[rev-vdW-DF2] reaction MoH2(EtCp)2* → MoH(EtCp)2* + H* on Mo(110) precovered with 9.1 H per nm², A = 1.75 nm²: d(Mo–H) at the transition state for the bond being cleaved = 2.48 Å, magnitude of the imaginary frequency at the transition state in the rigid-slab approximation = 129 cm^-1, net Bader charge of the adsorbate at the transition state = -1.56 e, zero-point vibrational energy correction to the forward reaction barrier = -0.07 eV